{"compound": "Y-Sn compound YSn3", "system": "thin film exposing the (111) face, ca. 11 Å thick, outermost tin exchanged for palladium", "method": "PBEsol", "work function [eV]": 3.2}